Task: estimate the LAK ΔSCF on r2SCAN geometries result for a Mo atom (bonded to 1 Si at 2.47 Å and 12 Mo at 2.62 to 3.15 Å; bonded to the added Si; 2.3 Å into the electrode from the electrode's outer plane) at Si on Mo's site (0.4 Å into the electrode from the electrode's outer plane) in a stack of monoclinic HfO2(010) between Mo(110) electrodes with 5.6 more O per nm² (remark: atoms' shifts narrowly missed their lab check; one small model of the interface; includes a wider rearrangement of the stack).
Answer: E<sub>B</sub>(Mo 3d, with defect) − E<sub>B</sub>(Mo 3d, same atom without defect) -0.17 eV

Q: What does HSE06 ΔSCF on r2SCAN geometries give for Mo incorporated on the Ga sublattice in zinc blende GaAs in #216 (charge -1, atom: Mo with 4 As at 2.43 to 2.44 Å, part of the defect) (remark: such values missed their lab check, which had only other elements; one k-point can split like atoms by about 0.3 eV)?
A: The Mo 3d core-level shift with respect to the molybdenum interstitial in the 0 charge state is -0.21 eV.

Q: What does PBEsol ΔSCF on r2SCAN geometries give for a Mo atom (bonded to 2 O at 2.15 to 2.25 Å and 7 Mo at 2.54 to 3.12 Å; 3.0 Å from the defect's centre; in the electrode's outer plane) at La on Mo's site (0.6 Å outside the electrode's outer plane) in a stack of amorphous Al2O3 between Mo(110) electrodes with 6.2 more O per nm² (remark: atoms' shifts narrowly missed their lab check; one small model of the interface; the stack has a lower, rebuilt form)?
A: The E<sub>B</sub>(Mo 3d, with defect) − E<sub>B</sub>(Mo 3d, same atom without defect) is -0.29 eV, the initial-state Mo 3d binding energy shift relative to the same atom in the defect-free structure is -0.29 eV and the final-state (screening) contribution to the Mo 3d binding energy shift relative to the same atom in the defect-free structure is 0.00 eV.

Task: estimate the PBEsol ΔSCF on r2SCAN geometries result for the complex formed by Cl incorporated on the S sublattice and N incorporated on the S sublattice in molybdenite (MoS<sub>2</sub>) in #194 (2H polytype, at the measured lattice, charge 0, atom: Mo with 1 N at 2.00 Å, 4 S at 2.40 Å and 1 Cl at 2.52 Å, 2.0 Å from the defect) (remark: such values missed their lab check, which had only other elements).
Answer: Mo 3d core-level shift relative to the perfect crystal 0.24 eV

Task: estimate the PBEsol ΔSCF on HSE06+D3(BJ) geometries result for a Mo atom (bonded to 5 S at 2.38 to 2.39 Å and 1 Cl at 2.45 Å; bonded to the added Cl; 3.1 Å into the monolayer MoS2 from the other interface) at Cl on S's site with added H (charge +2; 0.6 Å into the monolayer MoS2 from the interface) in a stack of amorphous HfO<sub>2</sub>/monolayer MoS<sub>2</sub> stack (remark: atoms' shifts narrowly missed their lab check; one small model of the interface).
Answer: E<sub>B</sub>(Mo 3d, with defect) − E<sub>B</sub>(Mo 3d, same atom without defect) 0.56 eV, initial-state Mo 3d binding energy shift relative to the same atom in the defect-free structure 0.66 eV and final-state (screening) contribution to the Mo 3d binding energy shift relative to the same atom in the defect-free structure -0.10 eV